Simulation summary

formula & symmetry & case & method & remark & result \\
\hline
wz-AlN alloyed with P at an anion fraction of 2.08% & - & Al48PN47 supercell, zero stress, monodomain & r²SCAN+rVV10 & not checked against measurements & elastic modulus C11 397 GPa; elastic modulus C12 138 GPa; elastic modulus C13 105 GPa; elastic modulus C33 375 GPa; elastic modulus C44 119 GPa \\
a 3-atom Rh cluster on bare GaN(10-10) & - & unreacted with the surface & r²SCAN+rVV10 & this method missed its lab check; the heaped form may be barely stable, or a saddle & energy of the heaped or upright form less the flat-lying form 1.28 eV \\
Cu(111) (clean surface) & - & O atom (in OH; bonded to H, and to 3 Cu of the surface) of reacted H2O2 (split into 2 × OH (on Cu)), coverage 1.14 × 10¹⁴ cm⁻² & RPBE ΔSCF on r²SCAN+rVV10 geometries & not checked against measurements; other products may be lower & O 1s CLS (ref. O bonded to H and O in gaseous H2O2, work function of the adsorbate-free surface added) -5.07 eV \\
monoclinic ZrO2 & P21/c & Hg on Zr's site, net spin 0 μB at charge +2 and 1 μB at charge +1 & HSE06 + one-dimensional multiphonon theory & the host also self-traps holes; such values missed their lab check badly, and real capture can be far faster & hole trapping cross-section at 300 K, direct multiphonon mechanism, trap charge +1 before capture 4.3e-18 cm²; hole trapping cross-section at 150 K, direct multiphonon mechanism, trap charge +1 before capture 6.9e-19 cm²; hole trapping cross-section at 450 K, direct multiphonon mechanism, trap charge +1 before capture 9.9e-18 cm²; direct multiphonon hole capture coefficient at 300 K for the defect in charge state +1 2.8e-11 cm³/s; apparent activation energy E_σ for hole capture at charge +1, from the cross-section near 300 K 0.06 eV \\